Calculated properties

crystal & space group & case & method & frequency of the lowest Γ-point optical mode (negative values denote imaginary frequencies) [cm⁻¹] \\
\hline
Al$_{3}$B$_{2}$As$_{5}$ & #44 & (100)-plane biaxial strain: +3%, cell clamped out of plane & PET-MAD-S 1.6+D3(BJ) (machine-learned potential) & 87.31 \\